Simulation summary

1. Sc2PdSi2 [C2/m]: PET-OMAD-S (machine-learned potential) (remark: without LO-TO splitting) highest phonon wavenumber at q = 0 (without LO–TO splitting) 435 cm-1
2. Au2SiSe2S [Cmc21, #36]: MACE-MPA-0 (machine-learned potential) (remark: doubtful: it relaxed to a cell whose proportions differ from the given one's by over 8%; without LO-TO splitting) highest phonon wavenumber at q = 0 (without LO–TO splitting) 445 cm-1
3. C2H7N3O2 [P-1, #2], pressure: 2 GPa: rVV10 (remark: without LO-TO splitting) highest phonon wavenumber at q = 0 (without LO–TO splitting) 3177 cm-1
4. MoNi5 intermetallic [P-62m, #189]: SevenNet-l3i5 (machine-learned potential) (remark: without LO-TO splitting) highest phonon wavenumber at q = 0 (without LO–TO splitting) 251 cm-1